Simulation summary

1. FeV$_2$S$_6$ (space group No. 12), +2% uniaxial strain along [010], other dimensions held: r2SCAN+D3(BJ) mean distance to the nearest neighbour 2.249 Å, shortest distance from V to its first shell of neighbours 2.170 Å, longest distance from V to its first shell of neighbours 2.514 Å
2. Ge$_3$Si$_4$C$_3$ (space group No. 8), at 12 GPa: HSE06 hybrid DFT volume 12.9 Å³ per atom
3. CsPbGeO3F (space group P-6m2): r2SCAN meta-GGA energy of formation -1.70 eV per atom
4. In$_4$Al$_2$Sb$_3$As$_3$ (space group No. 115), -1.2% biaxial strain in the (001) plane: PET-OMat-S (machine-learned potential) energy relative to the unstrained cell 1.865 meV/atom, mean in-plane stress, positive in tension -0.818 GPa